Simulation summary

r2SCAN+SOC gives Al8La3Sr in #156 a density of states within about 0.4 eV of the Fermi level of 0.564 states/eV per atom. optB86b-vdW gives RhTeS2 in #12 a density of states within about 0.4 eV of the Fermi level of 0.328 states/eV per atom. DFT (r2SCAN) gives AuPdBa2P2 in #38 a density of states within about 0.4 eV of the Fermi level of 0.272 states/eV per atom and a highest zone-centre vibration of the computed cell of 292.1 cm⁻¹. DFT (r2SCAN) gives MnCu in P4/mmm (on the lattice of MnPd) a density of states within about 0.4 eV of the Fermi level of 0.496 states/eV per atom, a highest zone-centre vibration of the computed cell of 194.8 cm⁻¹ and a largest spin moment on one atom of 4.238 μB. DFT (PBEsol) predicts that Lu2Ba3O7 in #139 ((110) in-plane biaxial strain of -1%) has a density of states within about 0.4 eV of the Fermi level of 0.815 states/eV per atom, an energy relative to the unstrained cell of 1.870 meV/atom and a mean in-plane stress, positive in tension of -1.975 GPa. WC gives Al2Mo3V3C4 in #156 a density of states within about 0.4 eV of the Fermi level of 0.644 states/eV per atom. HSEsol predicts that TaNbCo6Al4 in I4/mmm (-2.25% biaxial strain in the (001) plane) has a density of states within about 0.4 eV of the Fermi level of 0.300 states/eV per atom, an energy relative to the unstrained cell of 17.46 meV/atom and a mean in-plane stress, positive in tension of -10.95 GPa. DFT (r2SCAN) gives Ru2SrSiAs in #107 a density of states within about 0.4 eV of the Fermi level of 0.447 states/eV per atom and a highest zone-centre vibration of the computed cell of 388.4 cm⁻¹.